Compound	Space group	Method	Remark	Density of states N(E) averaged over approximately E<sub>F</sub> ± 0.4 eV [states/eV per atom]	Spin polarization near E<sub>F</sub> [%]
rhombohedral titanium indium oxide (TiIn<sub>3</sub>O<sub>6</sub>)	R3	GGA-PBE	doubtful	0.285	35.77